Formula & Space group & System & Method & Remark & Result \\
\hline
cubic perovskite BaNbO$_3$ & - & - & LDA (VWN) & - & electronic DOS in a window of about ±0.4 eV centered on the Fermi energy 0.248 states/eV per atom \\
Cu$_2$Hf$_3$In$_2$Se$_8$ & P$\bar{1}$ & As substitutional on Se (site 3 of 4), 1 out of 16 & DFT-PBEsol & - & lattice parameter a 3.741 Å; b 7.280 Å; c lattice constant 13.10 Å; average distance from the impurity site to the 3 nearest atoms 2.587 Å; relative change in mean atomic volume -0.843 % \\
Al$_4$C$_5$ClTa$_2$Ti$_8$ & Pm & near pair & DFT-r2SCAN & - & minimum distance between the two chlorine atoms 3.082 Å \\
CaCdO$_6$TeZn & R3 & - & PBEsol+D3(BJ) & - & conduction-band effective mass 0.29 m_0 \\
Ag$_2$RuSc$_3$ & P4/mmm & - & DFT-HSE06 & - & calculated E$_g$ 0.00 eV \\
CuSe$_3$TlZr(110) surface & Cmcm & film thickness 7.4 Å & DFT-HSE06 & - & mean nearest-neighbour (NN) spacing 2.534 Å; film thickness (nucleus to nucleus) 6.328 Å; shortest interatomic distance 2.326 Å \\
CuAl2-type NiTa$_2$ & - & Ga substitutional on Ni, 1 out of 8 & DFT-PBEsol & - & electronic DOS in a window of about ±0.4 eV centered on the Fermi energy 0.892 states/eV per atom \\
BaFeMoP$_2$(100) surface & I$\bar{4}$m2 & film thickness 7.7 Å & mTASK & doubtful & workfunction 2.88 eV \\
AsRhZr(010) surface & Pnma & film thickness 3.9 Å & WC & - & electronic DOS in a window of about ±0.2 eV centered on the Fermi energy 0.754 states/eV per atom \\
CoNi$_3$Ti$_4$ & Amm2 & - & DFT-HSE06 & doubtful: it includes the strain energy of another functional's geometry & E$_{mix}$ (ref. TiCo and TiNi, both Cmcm) 16.94 meV per atom \\
HfO$_6$TaV(100) surface & P4$_2$nm & film thickness 4.7 Å & CHGNet 0.3.0 (machine-learned potential) & - & surface energy γ 0.88 J/m² \\
MnO$_5$Se$_2$(001) surface & C2/c & film thickness 7.6 Å & HISS & - & net magnetization 0.62 μB/atom \\
CuFeSb & - & (11-20) film, about 8 Å thick & DFT-PBEsol & - & lattice parameter a 7.023 Å; b 7.033 Å; mean nearest-neighbour (NN) spacing 2.468 Å; thickness between the outermost atoms 6.485 Å \\
Au$_2$Ti & I4/mmm & Sn substitutional on Ti, Sn doping level: 20% & r²SCAN+D3(BJ)-ATM & - & electronic DOS in a window of about ±0.4 eV centered on the Fermi energy 0.570 states/eV per atom; near-E$_F$ spin polarization 42.48 %; total magnetic moment per cell 2.159 Bohr magnetons; largest on-site spin moment 0.486 Bohr magnetons \\
BaCa$_2$Mg(110) surface & P4/mmm & film thickness 8.3 Å & DFT-r2SCAN & - & calculated E$_g$ 0.00 eV \\
InNTi$_2$ MAX phase(10$\bar{1}$0) surface & - & film thickness 10.6 Å & DFT-PBEsol & - & surface energy γ 2.40 J/m² \\
LaPt$_2$Zn$_2$(100) surface & I4/mmm & film thickness 4.0 Å & r²SCAN+SOC & - & workfunction 3.73 eV \\
CNb$_2$S MAX phase(11$\bar{2}$0) surface & - & film thickness 8.2 Å & AM05 & - & electronic DOS in a window of about ±0.2 eV centered on the Fermi energy 0.518 states/eV per atom \\
IrTaZn$_2$ & F$\bar{4}$3m & - & PET-MAD-S 1.6+D3(BJ) (machine-learned potential) & - & volume per atom 14.6 A^3/atom \\
Al$_4$MoRu & Cmmm & - & PET-OMat-S (machine-learned potential) & - & E$_f$ -0.35 eV/atom \\
CoNi3Al4 & C2/m & - & PBEsol+DMFT & - & largest screened d-shell local moment in the paramagnetic phase 0.288 Bohr magnetons; largest unscreened (instantaneous) d-shell local moment 1.334 Bohr magnetons \\
Al$_2$TiV(110) surface & P4/mmm & film thickness 5.8 Å & DFT (LDA) & - & workfunction 4.05 eV \\
Nb$_2$Ru$_3$Ti(11$\bar{2}$0) surface & P$\bar{3}$m1 & film thickness 8.8 Å & rev-vdW-DF2 & - & workfunction 4.72 eV \\
AlAs$_2$In$_4$Sb$_3$(100) surface & Imm2 & film thickness 8.9 Å & DFT-r2SCAN & - & EA 3.87 eV \\